First-principles data

Compound & Symmetry & Method & Work function [eV] \\
\hline
Mn$_{3}$Pd$_{7}$(010) surface & C2/m & r2SCAN meta-GGA & 4.57 \\